Simulation summary

Ti4Mn3Pt in Pmmm by r²SCAN => mean imaginary dielectric constant ε₂ due to interband transitions at wavelengths of 800 to 2500 nm 37
Ca2NiP in Amm2 by r²SCAN => mean imaginary dielectric constant ε₂ due to interband transitions at wavelengths of 800 to 2500 nm 14
SrLa2Zn9 in R-3m by r²SCAN => mean imaginary dielectric constant ε₂ due to interband transitions at wavelengths of 800 to 2500 nm 52
Y6GeC2Se3 in C2/m by r²SCAN => mean imaginary dielectric constant ε₂ due to interband transitions at wavelengths of 800 to 2500 nm 8.1
ordered Mg2IrSn0.5Ge0.5 in P-6m2 by r²SCAN => mean imaginary dielectric constant ε₂ due to interband transitions at wavelengths of 800 to 2500 nm 13
MgNi6Sn6 in P6/mmm by r²SCAN => mean imaginary dielectric constant ε₂ due to interband transitions at wavelengths of 800 to 2500 nm 40
La3Ni8In in R3m by r²SCAN => mean imaginary dielectric constant ε₂ due to interband transitions at wavelengths of 800 to 2500 nm 44
La2IrPt3Sb4 in P-4m2 by r²SCAN => mean imaginary dielectric constant ε₂ due to interband transitions at wavelengths of 800 to 2500 nm 32
Y2ScSnC in P4/mmm by r²SCAN => mean imaginary dielectric constant ε₂ due to interband transitions at wavelengths of 800 to 2500 nm 11
Pd8Zn2Si in Immm by r²SCAN => mean imaginary dielectric constant ε₂ due to interband transitions at wavelengths of 800 to 2500 nm 40
Ba3Pd3Au2 in Cmcm by r²SCAN => mean imaginary dielectric constant ε₂ due to interband transitions at wavelengths of 800 to 2500 nm 21
HfTi3N2 in C2/m by r²SCAN => mean imaginary dielectric constant ε₂ due to interband transitions at wavelengths of 800 to 2500 nm 33
TiSiAs in P4/nmm by r²SCAN => mean imaginary dielectric constant ε₂ due to interband transitions at wavelengths of 800 to 2500 nm 15
Ba2Al3Si2 in C2/m by r²SCAN => mean imaginary dielectric constant ε₂ due to interband transitions at wavelengths of 800 to 2500 nm 14
LiSc2SnO in P4/mmm by r²SCAN => mean imaginary dielectric constant ε₂ due to interband transitions at wavelengths of 800 to 2500 nm 12
SnTaTe2 in P6_3/mmc by r2SCAN+rVV10 => mean imaginary dielectric constant ε₂ due to interband transitions at wavelengths of 800 to 2500 nm 17
Sr2Tc2Ge2N in C2/m by r²SCAN => mean imaginary dielectric constant ε₂ due to interband transitions at wavelengths of 800 to 2500 nm 18
La2Rh5Ga2Sn in P4/mbm by r²SCAN => mean imaginary dielectric constant ε₂ due to interband transitions at wavelengths of 800 to 2500 nm 31
Ag8Au2Ga in C2/m by r²SCAN => mean imaginary dielectric constant ε₂ due to interband transitions at wavelengths of 800 to 2500 nm 37
Ba2LaIn2Bi4 in C2/m by r2SCAN+rVV10 => mean imaginary dielectric constant ε₂ due to interband transitions at wavelengths of 800 to 2500 nm 12
La4BiSbS2 in P2/m by r2SCAN+rVV10 => mean imaginary dielectric constant ε₂ due to interband transitions at wavelengths of 800 to 2500 nm 8.5
SrPt2Au3 in P6/mmm by r²SCAN => mean imaginary dielectric constant ε₂ due to interband transitions at wavelengths of 800 to 2500 nm 27
Ag4Zn in C2/m by r²SCAN => mean imaginary dielectric constant ε₂ due to interband transitions at wavelengths of 800 to 2500 nm 19
Sc3TiN4 in Cmmm by r²SCAN => mean imaginary dielectric constant ε₂ due to interband transitions at wavelengths of 800 to 2500 nm 0.98